Simulation summary

When a neutral Si vacancy (next to 1 Ge and 3 Si) in GeSi2 (P3m1) (24-atom cell) is calculated with DFT (LDA), the calculated gap between filled and empty levels is 0.000 eV.
When a P dopant on an O site (PO) (next to 2 Zr) in ordered Zr0.5Ti0.5O2 (No. 26) (12.5% P doping) is calculated with r2SCAN+rVV10, the calculated gap between filled and empty levels is 0.000 eV.
We ran hybrid DFT (HSE06) on neutral H at an interstitial site (H_i) in MnTi2Ca2O8 (No. 12) (26-atom supercell) and found that its calculated gap between filled and empty levels is 1.669 eV, its net spin moment of the cell is 5 μB and its largest spin moment on one atom is 2.607 μB.
When ZnGeCSe (No. 24) is calculated with DFT-PBE, the calculated gap between filled and empty levels is 0.088 eV.
When a neutral In vacancy (VIn) (site 5 of 6) in In6PAs5 (No. 8) (36-atom supercell) is calculated with BLYP, the calculated gap between filled and empty levels is 0.000 eV.
We ran DFT-PBEsol on Cd substituting for Tl in Mo3TlTe3 (P63/m) (1 in 4) and found that its calculated gap between filled and empty levels is 0.000 eV.
When a neutral N interstitial in AlN (F-43m) (32-atom cell) is calculated with HSE06@PBE, the calculated gap between filled and empty levels is 1.753 eV, the net spin moment of the cell is 1 μB and the largest spin moment on one atom is 0.235 μB.
We ran DFT-PBEsol on Mg4EuSrSb4 (No. 10) and found that its calculated gap between filled and empty levels is 0.000 eV.
We ran r2SCANh on F substituting for O in LiNbO2 (P63/mmc) (1 in 16) and found that its calculated gap between filled and empty levels is 0.000 eV.
We ran DFT (r2SCAN) on a P dopant on a Ge site (PGe) (site 2 of 7) in ordered Si0.5Ge0.5 (No. 160) (14.3% P doping) and found that its calculated gap between filled and empty levels is 0.000 eV.
We ran DFT (LDA) on a Cd dopant on an Ag site (CdAg) in ordered NaAgSe0.25S0.25Te0.5 (No. 107) (1 in every 8 substituted) and found that its calculated gap between filled and empty levels is 0.000 eV.
We ran DFT (LDA) on a Ge dopant on an In site (GeIn) (site 2 of 2) in AlIn2Sb3 (No. 156) (25% Ge doping) and found that its calculated gap between filled and empty levels is 0.000 eV.
When a C dopant on a Ge site (CGe) (site 1 of 2) in ordered Sn0.5Ge0.5Te (No. 160) (1 in every 8 substituted) is calculated with DFT-PBEsol, the calculated gap between filled and empty levels is 0.159 eV.
We ran LDA (VWN) on a Sb dopant on a S site (SbS) (site 3 of 5) in Sn3S5Se (No. 156) (20% Sb doping) and found that its calculated gap between filled and empty levels is 0.000 eV.
When C substituting for Ge (site 2 of 7) in Sn3Si4Ge7 (R3m) (4.76% C) is calculated with hybrid DFT (HSE06), the calculated gap between filled and empty levels is 0.125 eV.
When a N dopant on a Ge site (NGe) in GeSi5 (No. 10) (1 in every 4 substituted) is calculated with DFT-PBEsol, the calculated gap between filled and empty levels is 0.000 eV.
We ran DFT-PBEsol on a neutral As vacancy (VAs) (site 1 of 5) in Ga6PAs5 (No. 156) (36-atom supercell) and found that its calculated gap between filled and empty levels is 0.000 eV.
When a Cu dopant on a Zn site (CuZn) (site 2 of 3) in ordered Cd0.25Zn0.75O (No. 156) (1 in every 12 substituted) is calculated with DFT-PBE, the calculated gap between filled and empty levels is 0.000 eV.
We ran PBE+D3(BJ) on a Cl dopant on a Te site (ClTe) (site 2 of 4) in Sb2SeTe2 (No. 1) (1 in every 12 substituted) and found that its calculated gap between filled and empty levels is 0.000 eV.
We ran DFT-PBE on Na3As (No. 194) and found that its calculated gap between filled and empty levels is 0.157 eV.
We ran BLYP on a neutral Ge interstitial in GeSi4 (Cm) (30-atom cell) and found that its calculated gap between filled and empty levels is 0.046 eV.
We ran PBE+D3(BJ) on a neutral Mo vacancy (site 3 of 3) in WMo3S4Se4 (P3m1) (36-atom cell) and found that its calculated gap between filled and empty levels is 0.000 eV.
When PdLi2P2O7 (No. 74) is calculated with PBE0@PBE, the calculated gap between filled and empty levels is 3.454 eV.
When an In dopant on a Ge site (InGe) (site 3 of 5) in Ge5Si (No. 164) (10% In doping) is calculated with DFT (LDA), the calculated gap between filled and empty levels is 0.000 eV.